Computed values

SrCaO2 [P-3m1]
functional: DFT (LDA)
remark: doubtful: it includes the strain energy of another functional's geometry
energy difference ΔE with respect to the P3̄m1 arrangement having 25% dissimilar-atom pairs: 0.749 meV per atom